{"compound": "hydroxylated α-Al2O3 (0001) facet with bridge-bonded OH at a surface concentration of 15.3/nm²", "system": "surface O atom (bonded to 2 Al, and to Al of the adsorbate; 0.1 Å below the adsorbate-free surface's top heavy atom) beside the adsorbed product of the step O-H* + Al(OiPr)3 → O-Al(OiPr)2* + iPrOH, surface coverage 0.73 nm⁻²", "method": "r2SCAN ΔSCF on r2SCAN+rVV10 geometries", "remark": "its lab check passed, but had no case like this; the product may have lower forms", "core-level O 1s binding energy (from the vacuum level of the adsorbate-free surface, calibrated to one measured line) [eV]": 533.90, "core-level O 1s binding-energy shift (relative to the substrate's own line) [eV]": -0.34, "initial-state part of the O 1s shift (relative to the substrate's own line) [eV]": -0.78, "final-state (screening) part of the O 1s shift (relative to the substrate's own line) [eV]": 0.44}
{"compound": "OH-terminated amorphous HfO2 (6.7 OH nm⁻²)", "system": "surface O atom (bonded to H and Hf, and to Sn of the adsorbate; level with the adsorbate-free surface's top heavy atom; one of 2 alike) beside intact adsorbed SnCl4, surface coverage 0.84 nm⁻²", "method": "PBEsol ΔSCF on r2SCAN+rVV10 geometries", "remark": "its lab check passed, but had no case like this; one small patch, and a learned potential made the glass", "core-level O 1s binding energy (from the vacuum level of the adsorbate-free surface, calibrated to one measured line) [eV]": 536.54, "core-level O 1s binding-energy shift (relative to the substrate's own line) [eV]": 2.03}
{"compound": "amorphous SiO2 with 4.1 Si-CH3 per nm²", "system": "surface O atom (bonded to Si; 4.1 Å below the adsorbate-free surface's top heavy atom) beside intact adsorbed OH, coverage 0.69 per nm²", "method": "r2SCAN ΔSCF on r2SCAN+rVV10 geometries", "remark": "its lab check passed, but had no case like this; one small patch, and a learned potential made the glass; at best metastable, as a reacted form is lower; a bond of the surface opens; less sure, as electrons probably drifted into a level that the hole pulls down; about the mean of a spin-split line", "core-level O 1s binding energy (from the vacuum level of the adsorbate-free surface, calibrated to one measured line) [eV]": 538.52, "core-level O 1s binding-energy shift (relative to the substrate's own line) [eV]": 1.18, "final-state (screening) part of the O 1s shift (relative to the substrate's own line) [eV]": 0.34}
{"compound": "hydroxylated (-111) surface of monoclinic ZrO2 with 4.5 bridging OH groups per nm²", "system": "surface O atom (bonded to H and Zr; accepting an H bond from O; 0.3 Å above the adsorbate-free surface's top heavy atom) beside intact adsorbed CO2, surface coverage 0.75 nm⁻²", "method": "PBEsol ΔSCF on r2SCAN+rVV10 geometries", "remark": "its lab check passed, but had no case like this; a bond of the surface opens", "core-level O 1s binding energy (from the vacuum level of the adsorbate-free surface, calibrated to one measured line) [eV]": 535.61, "core-level O 1s binding-energy shift (relative to the substrate's own line) [eV]": 0.78}
{"compound": "OH-terminated amorphous InGaZnO4 (6.9 OH nm⁻²)", "system": "O atom (in Cl2HHfO; bonded to H and Hf, and to Ga of the surface; donating an H bond to O) of the adsorbed product of the step O-HfCl3* + H2O → O-HfCl2(OH)* + HCl (earlier: HfCl4 binds at O-H and loses Cl as HCl), surface coverage 0.86 nm⁻²", "method": "PBEsol ΔSCF on r2SCAN+rVV10 geometries", "remark": "its lab check passed, but had no case like this; one small patch, and a learned potential made the glass; the surface is metastable, as it has a lower form; the product may have lower forms", "core-level O 1s binding energy (from the vacuum level of the adsorbate-free surface, calibrated to one measured line) [eV]": 535.87, "core-level O 1s binding-energy shift (relative to the substrate's own line) [eV]": 1.22}